We ran DFT-r2SCAN on the barium molybdenum nitride Ba2Mo2N5 [C2/m, No. 12] and found that its C46 is 15.0 GPa.
We ran r2SCAN+U on CaMnTeO6 [P-31c, No. 163] and found that its C11 is 271 GPa, its C12 is 112 GPa, its C13 is 61.8 GPa, its C33 is 129 GPa, its C44 is 49.8 GPa and its C15 is 14.4 GPa.